Calculated properties

## tetragonal Ga2Ni12TaW (I4/mmm)
SevenNet-0 (machine-learned potential) results
ΔHf: -0.3 eV/atom

## Zn5STe4 (Imm2)
DFT (r2SCAN) results
ΔHf: -0.6 eV/atom

## cubic Ag3Al4Ni5Ti4 (P-43m)
DFT (LDA) results
remark: doubtful: it includes the strain energy of another functional's geometry
ΔHf: -0.4 eV/atom

## Sn2O3 (R-3)
DFT (PBEsol) results
remark: doubtful: it includes the strain energy of another functional's geometry
ΔHf: -1.5 eV/atom

## monoclinic ClNaO2 (C2/c)
DFT (PBEsol) results
ΔHf: -0.7 eV/atom
observed: formation enthalpy -72.65 kcal/mol (298 K)

## tetragonal Cs2Na4Rb2S3Se (I4mm)
BLYP results
remark: doubtful: it includes the strain energy of another functional's geometry
ΔHf: -1.3 eV/atom

## monoclinic Au2Ni4Sn7 (C2/m)
hybrid DFT (HSE06) results
remark: doubtful: it includes the strain energy of another functional's geometry
ΔHf: -0.2 eV/atom

## Fe3CoNi6 (P21/m)
WC results
remark: doubtful: it includes the strain energy of another functional's geometry
ΔHf: -0.1 eV/atom

## Tl2CSe2S (Cc)
PET-OMat-S (machine-learned potential) results
remark: doubtful: it relaxed to a cell whose proportions differ from the given one's by over 8%
ΔHf: 0.0 eV/atom

## trigonal AgAl3Ni2 (P3m1)
DFT (LDA) results
remark: doubtful: it includes the strain energy of another functional's geometry
ΔHf: -0.2 eV/atom

## hexagonal GeLa2Ni3 (P-6m2)
r²SCAN+rVV10 results
ΔHf: -0.5 eV/atom

## rhombohedral BiPSc2 (R3m)
DFT (r2SCAN) results
ΔHf: -1.2 eV/atom

## monoclinic AsNbSe5 (P21/m)
rev-vdW-DF2 results
remark: doubtful: it includes the strain energy of another functional's geometry
ΔHf: -0.4 eV/atom

## orthorhombic BaMg5Pt2 (Immm)
r²SCAN+SOC results
remark: doubtful: it includes the strain energy of another functional's geometry
ΔHf: -0.6 eV/atom

## monoclinic FePd3Pt (Cm)
DFT (PBEsol) results
ΔHf: -0.1 eV/atom

## monoclinic Cu6Ge2InY6 (C2/m)
DFT (r2SCAN) results
ΔHf: -0.5 eV/atom